Simulation summary

Task: estimate the PBEsol result for Li2PbF6 (space group P-31m).
Answer: formation energy per atom -2.4 eV/atom

Task: estimate the HSEsol result for the (010) surface of yttrium hafnium nitride (YHf<sub>5</sub>N<sub>6</sub>) (space group C2/m) (film thickness 4.8 Å) (remark: doubtful: it includes the strain energy of another functional's geometry).
Answer: specific surface energy 3.6 J/m²

Task: estimate the r2SCAN result for MgZn2S3 (space group P63mc).
Answer: cell length a 3.869 Å and c lattice constant 19.05 Å

Q: What does BEEF-vdW give for Pb substituting for Ga (site 2 of 2) in hexagonal Ga2S3 (space group P61) (1 in 12)?
A: The M<sub>tot</sub> per cell is 1 μ_B and the highest spin magnetic moment among all atomic sites is 0.216 μ_B.

Task: estimate the PBEsol+DMFT result for the (11-20) surface of lithium vanadium selenide (LiVSe<sub>2</sub>) (space group R3m) (film thickness 13.4 Å).
Answer: largest local d moment surviving at long times in the paramagnet 0.273 μ_B and largest instantaneous d-shell magnetic moment 1.917 μ_B

Q: What does PBEsol give for a (110)-oriented slab of TaNbVW intermetallic (thickness of about 11 Å, with substitution of the outermost Nb by Hf)?
A: The average nearest-neighbor distance ⟨d<sub>NN</sub>⟩ is 2.686 Å, the thickness t measured between outermost atomic centres is 9.200 Å and the first-neighbor distance from a substitutional site to the film's host atoms is 2.829 Å.

Task: estimate the PBEsol+DMFT result for the (110) surface of RhZnSn intermetallic (space group F-43m) (film thickness 4.3 Å).
Answer: largest local d moment surviving at long times in the paramagnet 0.037 μ_B, largest instantaneous d-shell magnetic moment 1.056 μ_B and quasi-particle mass in units of the bare band mass 1.061

Q: What does r2SCAN give for the (010) surface of Zr2VN3 (space group Immm) (6.7 Å film) (remark: doubtful: it includes the strain energy of another functional's geometry)?
A: The specific surface energy is 1.7 J/m².

Measurements on undoped Mg2SiO4 (forsterite, Pnma) find a band gap of 8.4 eV (single crystal).
Task: estimate the HSE06 result for arsenic on the silicon site in Mg<sub>2</sub>SiO<sub>4</sub> (space group P-3m1) (substitution level 1/6).
Answer: calculated largest energy gap near the Fermi level 3.241 eV, calculated energy gap between occupied and unoccupied states 1.770 eV, M<sub>tot</sub> per cell 1 μ_B and highest spin magnetic moment among all atomic sites 0.301 μ_B

Task: estimate the mBEEF result for a (110)-oriented slab of magnesium scandium manganese sulfide (Mg<sub>2</sub>Sc<sub>2</sub>MnS<sub>6</sub>) (≈10-Å-thick layer with the outermost S substituted by Te, indices in the ordered crystal's lattice basis).
Answer: highest spin magnetic moment among all atomic sites 4.393 μ_B

Task: estimate the HSE06 result for the (110) surface of copper oxide (Cu<sub>2</sub>O) (space group Cmcm) (film thickness 13.1 Å).
Answer: specific surface energy 0.5 J/m²

Q: What does LDA give for an ultrathin sheet of Hf<sub>2</sub>STe<sub>3</sub> (space group C2/m) (N = 2 layers)?
A: The electron work function is 5.0 eV.

Task: estimate the HSE06 result for calcium tungsten oxide (Ca<sub>3</sub>WO<sub>6</sub>) (space group R-3).
Answer: density 4.755 g/cc, average nearest-neighbor distance ⟨d<sub>NN</sub>⟩ 2.039 Å, cell length a 9.375 Å, c lattice constant 11.01 Å and average distance from W to its 6 nearest neighbors 1.926 Å

Q: What does PBEsol give for a neutral Ba-on-Ga antisite (11-fold site) in BaNi4Ga6 (space group P-6m2) (33-atom cell, from the pure elements)?
A: The E<sub>f</sub> is 2.6 eV.

Q: What does r2SCAN give for the (010) surface of Y<sub>6</sub>PtZn<sub>5</sub> intermetallic (space group Cmmm) (film thickness 14.9 Å)?
A: The calculated band-gap energy is 0.0 eV.

Task: estimate the SevenNet-0+D3(BJ) (machine-learned potential) result for indium selenide (InSe) (space group P-1) (remark: doubtful: it relaxed to a cell whose proportions differ from the given one's by over 8%).
Answer: average volume per atom 25 Å³/atom

Q: What does r²SCAN+D3(BJ) give for zirconium on the vanadium site (next to 3 F and 3 O) in V<sub>4</sub>O<sub>3</sub>F<sub>5</sub> (space group Imm2) (substitution level 1/12)?
A: The M<sub>tot</sub> per cell is 26 μ_B and the highest spin magnetic moment among all atomic sites is 2.165 μ_B.

Q: What does r2SCAN give for cadmium on the cobalt site in cubic Laves phase TiCo<sub>2</sub> (substitution level 1/16) (remark: doubtful)?
A: The M<sub>tot</sub> per cell is 13.73 μ_B and the highest spin magnetic moment among all atomic sites is 1.410 μ_B.

Q: What does PBEsol give for copper silver cadmium iodide (CuAgCdI<sub>4</sub>) (space group C2)?
A: The average volume per atom is 34 Å³/atom.

Q: What does TM give for a neutral sulfur monovacancy (6-fold site) in niobium tin sulfide (Nb<sub>6</sub>SnS<sub>8</sub>) (space group P-3) (30 atoms per supercell) (remark: doubtful)?
A: The DOS within ~0.4 eV of E<sub>F</sub> is 0.313 states/eV per atom.

Q: What does r²SCAN+D3(BJ)-ATM+SOC give for Ru substituting for Rh in CaRhGe2 (space group C2/m) (1 in 8) (remark: doubtful: it includes the strain energy of another functional's geometry)?
A: The substitution energy is 1.0 eV.

Q: What does HSE06 give for the (11-20) surface of rubidium lithium palladium fluoride (RbLiPdF<sub>6</sub>) (space group P312) (film thickness 10.5 Å)?
A: The ionization potential (IP) is 7.9 eV.

Task: estimate the r2SCAN result for the (100) surface of zirconium titanium carbide (ZrTi<sub>2</sub>C<sub>3</sub>) (space group I4/mmm) (film thickness 9.4 Å).
Answer: specific surface energy 3.4 J/m²

Task: estimate the r2SCAN result for the (100) surface of La<sub>2</sub>SbTe<sub>3</sub> (space group P4/nmm) (film thickness 8.8 Å).
Answer: ionization potential (IP) 4.8 eV

Q: What does HSE06 give for the (11-20) surface of AgAuAl2O4 (space group P-6m2) (4.3 Å film)?
A: The CBM depth below vacuum is 3.2 eV.

Task: estimate the MACE-MPA-0 (machine-learned potential) result for Ba2PtNi (space group R3m).
Answer: bulk modulus 17 GPa

Task: estimate the r2SCAN result for the (110) surface of Nb<sub>3</sub>Cr intermetallic (space group Fm-3m) (film thickness 4.5 Å).
Answer: average nearest-neighbor distance ⟨d<sub>NN</sub>⟩ 2.529 Å, film thickness (nucleus to nucleus) 2.400 Å and closest atom–atom distance 2.462 Å

Q: What does r²SCAN+rVV10 give for the (001) surface of pyrite-type FeTe<sub>2</sub> (film thickness 6.2 Å)?
A: The CBM depth below vacuum is 4.5 eV.

Q: What does PBEsol+D3(BJ) give for the (110) surface of Ga<sub>2</sub>PSb (space group I-42d) (film thickness 16.3 Å)?
A: The CBM depth below vacuum is 4.0 eV.

Task: estimate the r2SCAN result for the (110) surface of thorium selenide (ThSe) (space group Pm-3m) (film thickness 5.1 Å).
Answer: electron work function 2.5 eV

Task: estimate the optB86b-vdW result for a (110)-oriented slab of titanium nickel germanide (TiNiGe) (thickness ≈ 8 Å, indices referred to the ordered cell).
Answer: ionization potential (IP) 4.3 eV

Task: estimate the r²SCAN+SOC result for the (110) surface of V5WRu4 (space group P4/mmm) (8.5 Å film) (remark: doubtful: it includes the strain energy of another functional's geometry).
Answer: specific surface energy 2.7 J/m²